RPBE-D3//r2SCAN+rVV10 gives ZrCl4 on bare beta-Ga2O3(010) (coverage 0.73 per nm², reacted: split into ZrCl3 (on Ga and O) and Cl (on Ga), 1 Zr-Cl bond opened) (remark: not checked against measurements; the surface is metastable, as it has a lower form; other products may be lower) an energy change on reactive adsorption of the gas-phase molecule (negative if exothermic) of -3.57 eV.

harmonic transition-state theory on optB88-vdW//rev-vdW-DF2 predicts that surface decomposition of SiF2I2* to SiFI2* + F* on the Si termination of TiSi2(111) in the C54 phase (remark: the same calculation in rev-vdW-DF2 missed its lab check on barriers; a lower path, on which other bonds change too, may exist; only an estimate, as no saddle converged) has a log10(kf/s⁻¹) at 200 °C of 5.3, a log10(kf/s⁻¹) at 300 °C of 6.7, a log10(kf/s⁻¹) at 400 °C of 7.7, a log10 kb (s⁻¹ per site, unit coverages) at 300 °C of 1.8 and a reactive sticking coefficient at 300 °C (log10) of -5.7.